crystal & space group & theory & result & experiment \\
\hline
ZrNF & P21/c & r2SCAN+D4 & D_calc 5.46 g/cc; decomposition energy (negative if stable) -95 meV atom⁻¹ & - \\
half-Heusler LiMgSb & F-43m & DFT-r2SCAN & D_calc 3.48 g/cc; decomposition energy (negative if stable) -85 meV atom⁻¹; atomisation energy per atom 2.65 eV atom⁻¹ & - \\
HgCd2F6 & P-3m1 & r2SCAN+rVV10 & D_calc 7.50 g/cc; decomposition energy (negative if stable) 2 meV atom⁻¹; atomisation energy per atom 3.17 eV atom⁻¹ & - \\
BaSrPdAg & F-43m & r2SCAN+rVV10 & D_calc 6.37 g/cc; decomposition energy (negative if stable) 67 meV atom⁻¹; atomisation energy per atom 3.29 eV atom⁻¹; DOS at the Fermi level 0.55 per eV per atom & - \\
LiYSn & F-43m & DFT-PBE & D_calc 5.01 g/cc; decomposition energy (negative if stable) 202 meV atom⁻¹; atomisation energy per atom 3.47 eV atom⁻¹; DOS at the Fermi level 0.15 per eV per atom & - \\
CaScAg2 & Fm-3m & DFT-PBE & D_calc 5.53 g/cc; decomposition energy (negative if stable) 77 meV atom⁻¹; atomisation energy per atom 3.01 eV atom⁻¹; DOS at the Fermi level 0.89 per eV per atom & - \\
PtB & P63/mmc & DFT-r2SCAN & D_calc 15.54 g/cc; decomposition energy (negative if stable) 280 meV atom⁻¹; atomisation energy per atom 5.87 eV atom⁻¹; DOS at the Fermi level 0.43 per eV per atom & density 17.253 g/cm³ (X-ray) \\
scheelite-type RbTcO4 & - & DFT-r2SCAN & D_calc 3.66 g/cc; decomposition energy (negative if stable) -154 meV atom⁻¹; atomisation energy per atom 4.91 eV atom⁻¹ & - \\
CsKI2 & Fm-3m & r2SCAN+rVV10 & D_calc 4.12 g/cc; decomposition energy (negative if stable) 43 meV atom⁻¹; atomisation energy per atom 2.86 eV atom⁻¹ & - \\
USn2Bi & P4/mmm & DFT-r2SCAN & D_calc 10.55 g/cc; decomposition energy (negative if stable) 58 meV atom⁻¹; atomisation energy per atom 3.75 eV atom⁻¹; DOS at the Fermi level 0.69 per eV per atom & - \\
CsAlO2 & Fd-3m & DFT-r2SCAN & D_calc 4.75 g/cc; decomposition energy (negative if stable) -175 meV atom⁻¹; atomisation energy per atom 5.26 eV atom⁻¹ & - \\
MgAu3 & I4/mmm & DFT-r2SCAN & D_calc 14.79 g/cc; decomposition energy (negative if stable) 5 meV atom⁻¹; atomisation energy per atom 3.40 eV atom⁻¹; DOS at the Fermi level 0.24 per eV per atom & - \\
distorted perovskite CaHfS3 & - & r2SCAN+rVV10 & D_calc 4.84 g/cc; decomposition energy (negative if stable) 19 meV atom⁻¹; atomisation energy per atom 5.69 eV atom⁻¹ & - \\
BaAgAs & P63/mmc & DFT-r2SCAN & D_calc 6.36 g/cc; decomposition energy (negative if stable) -79 meV atom⁻¹; atomisation energy per atom 3.54 eV atom⁻¹ & - \\
La3Pt3In3H2 & P-62m & DFT-r2SCAN & D_calc 10.08 g/cc; atomisation energy per atom 4.63 eV atom⁻¹; DOS at the Fermi level 0.633 per eV per atom & - \\
BaNiP & Cmce & DFT-r2SCAN & D_calc 5.59 g/cc; atomisation energy per atom 4.37 eV atom⁻¹; DOS at the Fermi level 0.033 per eV per atom & - \\
NaIrSe2 & R-3m & DFT-r2SCAN & D_calc 7.56 g/cc; decomposition energy (negative if stable) 28 meV atom⁻¹; atomisation energy per atom 4.03 eV atom⁻¹ & - \\
BaSc4Au3Ge & P4/nmm & DFT-r2SCAN & D_calc 7.77 g/cc; atomisation energy per atom 4.39 eV atom⁻¹; DOS at the Fermi level 0.558 per eV per atom & - \\
Heusler Pd2HfIn & - & DFT-r2SCAN & D_calc 11.99 g/cc; atomisation energy per atom 4.97 eV atom⁻¹; DOS at the Fermi level 0.546 per eV per atom & - \\
Mo9Ge & P4/nmm & DFT-r2SCAN & D_calc 10.01 g/cc; decomposition energy (negative if stable) 53 meV atom⁻¹; atomisation energy per atom 5.46 eV atom⁻¹; DOS at the Fermi level 0.39 per eV per atom & - \\
BaY2NiO5 & P4/mbm & DFT-r2SCAN & D_calc 6.38 g/cc; decomposition energy (negative if stable) 1 meV atom⁻¹; atomisation energy per atom 6.30 eV atom⁻¹ & - \\
Pb6HBr13 & C2/m & r2SCAN+rVV10 & D_calc 6.15 g/cc; atomisation energy per atom 2.79 eV atom⁻¹ & - \\
NdTe2Se & Cmcm & rev-vdW-DF2 & D_calc 6.85 g/cc; decomposition energy (negative if stable) -24 meV atom⁻¹; DOS at the Fermi level 0.18 per eV per atom & - \\
BaIr2Ge2 & I4/mmm & DFT-r2SCAN & D_calc 10.38 g/cc; atomisation energy per atom 5.50 eV atom⁻¹; DOS at the Fermi level 0.20 per eV per atom & - \\